DFT results

Task: estimate the BLYP result for the (001) surface of Mg6Pt5Ag [P2/m] (6.8 Å film) (remark: doubtful: it includes the strain energy of another functional's geometry).
Answer: specific surface energy 0.85 J m-2

Q: What does PBEsol give for a (100)-oriented surface of MoIr$_2$Co [I4/mmm, tetragonal] (d$_{slab}$ = 3.8 Å)?
A: The specific surface energy is 3.34 J m-2.

Q: What does PBEsol give for a (010)-oriented surface of HfTiSi [Pnma, orthorhombic] (d$_{slab}$ = 9.1 Å)?
A: The specific surface energy is 2.36 J m-2.

Task: estimate the HSE06 result for the (010) surface of Al5P4As [Cm] (5.8 Å film).
Answer: specific surface energy 1.01 J m-2

Task: estimate the PET-MAD-S 1.6 (machine-learned potential) result for the (111) surface of Cu3Si [Pm-3m] (6.2 Å film).
Answer: specific surface energy 1.16 J m-2

Q: What does r²SCAN+rVV10 give for a (100)-oriented surface of TaCo$_4$Ga$_3$ [I4/mmm, tetragonal] (d$_{slab}$ = 6.1 Å)?
A: The specific surface energy is 2.25 J m-2.

Task: estimate the r²SCAN+SOC result for a (100)-oriented surface of LaIrPdGa$_2$ [P4/nmm, tetragonal] (d$_{slab}$ = 4.3 Å).
Answer: specific surface energy 1.11 J m-2

Q: What does vdW-DF3-opt2 give for the (110) surface of MgY2S3 [I4/mmm] (10.7 Å film) (remark: doubtful: it includes the strain energy of another functional's geometry)?
A: The specific surface energy is 0.81 J m-2.

Task: estimate the N12 result for a (001)-oriented surface of KGeTe$_3$ [P$\bar{1}$, triclinic] (d$_{slab}$ = 13.0 Å) (remark: doubtful: it includes the strain energy of another functional's geometry).
Answer: specific surface energy 0.16 J m-2

Task: estimate the PBEsol result for the (0001) surface of Rh2Ni3 [R-3m] (10.3 Å film).
Answer: specific surface energy 2.44 J m-2

Q: What does PBEsol give for the (100) surface of TlHfS2F [P21/m] (15.0 Å film)?
A: The specific surface energy is 0.12 J m-2.

Task: estimate the EAM (force field) result for a (001)-oriented surface of Ag$_4$Al$_3$ [C2/m, monoclinic] (d$_{slab}$ = 13.0 Å).
Answer: specific surface energy 1.06 J m-2